DFT results

DFT-r2SCAN gives an In atom (neighbours O at 2.11, 2.15, 2.18 and 2.19 Å; nearest metal Zn at 2.96 Å; 2.11 Å from the defect) at an O vacancy holding one H (charge 0; as H on metal; the missing O was bonded to 3 In; nearest metals In at 1.9 Å, In at 2.1 Å, In at 2.5 Å, Zn at 2.6 Å and In at 3.6 Å) in amorphous In-Ga-Zn oxide (In:Ga:Zn = 3:1:1) (remark: not checked against measurements; a learned potential made the glass; this method's Ga and In couplings were 30 to 70% too small in two measured radicals; the isotropic part lacks core polarization; this form is never the stable one in HSE06) a ¹¹⁵In isotropic hyperfine coupling constant of 1698 MHz, a smallest-magnitude eigenvalue of the In-115 hyperfine matrix of 1627 MHz, an intermediate-magnitude principal value of the ¹¹⁵In hyperfine tensor of 1630 MHz and a largest-magnitude eigenvalue of the In-115 hyperfine matrix of 1836 MHz. r2SCAN ΔSCF gives an O atom (neighbours Ga at 1.89 Å (which has 4 O), Zn at 1.89 Å (3 O), Zn at 2.08 Å (4 O), In at 2.28 Å (5 O); 2.64 Å from the defect) at an O vacancy holding one H (charge +1; as H on metal; the missing O was bonded to 2 In and 1 Zn; nearest metals In at 2.1 Å, In at 2.1 Å, Zn at 2.7 Å, Zn at 3.6 Å and Zn at 3.6 Å) in amorphous InGaZnO4 of low density (5.53 g/cm³) (remark: not checked against measurements; a learned potential made the glass; without the cell's charged background, about 0.2 eV higher per unit of positive charge) an O 1s binding energy relative to the average for oxygen in the defect-free film of 0.64 eV. r2SCAN+rVV10 gives a shorted capacitor of wurtzite Al0.67Sc0.33N (0001) between Al(111) electrodes (10 cation planes thick, ordered alloy with zigzag chains of the rarer cation, fcc Al strained to fit the film, abrupt single-domain model, at the interface that the polarization points away from) (remark: not checked against measurements; an electrode reconstructed) a number of contacts per unit area between film N and electrode Al atoms of 10.9 per nm², a min. contact length (film N to electrode Al) of 1.92 Å, a mean interfacial bond length between film N and electrode Al of 1.94 Å, a number of contacts per unit area between film Sc and electrode Al atoms of 14.5 per nm², a min. contact length (film Sc to electrode Al) of 2.96 Å and a mean interfacial bond length between film Sc and electrode Al of 3.24 Å. HISS gives an N vacancy near the interface of Si3N4 on the polar faces of Al0.25Ga0.75N (2.3 Å into the amorphous Si3N4 from interface 2, the N face, (000-1), of Al0.25Ga0.75N against Si3N4, at a site bonded to 3 Si, Fermi level at the VBM of Al0.25Ga0.75N, against N2 molecules) (remark: one site in one model; the defect moves or rebonds away from this site; a lower state of another sort isn't counted; not converged with the cell's size; not checked against measurements) a formation energy, charge state +2 of -2.71 eV. r2SCAN ΔSCF on r2SCAN+rVV10 geometries gives an F atom (in C4F3; bonded to C; F-C 1.34 Å) of reacted hexafluorobutadiene (split into 3 × F (on Al and Ru) and C4F3 (on Al and Ru)) on bare, unpassivated (110) RuAl (at a coverage of 1.00/nm²) (remark: its lab check passed, but had no case like this; other products may be lower) a F 1s binding energy (referenced to the Fermi level, calibrated to one measured line) of 686.21 eV. ωB97M-V//ωB97X-D3(BJ) predicts that H⁺ elimination from HfH$_2$Cl⁺ in vacuum to yield HfHCl (remark: not checked against measurements; spin-contaminated) has a reaction energy for dissociation at 0 K of 9.14 eV. ωB97M-V//ωB97X-D3(BJ) predicts that gaseous HfCl3I (name: trichloroiodohafnium) has an I 5p contribution to the hole orbital after ionisation without geometry relaxation of 87 %, a Cl 3p contribution to the hole orbital after ionisation without geometry relaxation of 8 %, a Hf 5d contribution to the hole orbital after ionisation without geometry relaxation of 5 % and an RMS radius of the vertically ionized orbital of 1.8 Å. DD-RSH-CAM gives Ca on C's site in C [Fd-3m] a nearest-neighbour Ca–C distance, charge state -1 of 1.89 Å, a magnitude of the Ca displacement from its lattice site for defect charge -1 of 0.36 Å, a nearest-neighbour Ca–C distance, charge state -2 of 1.93 Å and a magnitude of the Ca displacement from its lattice site for defect charge -2 of 0.14 Å.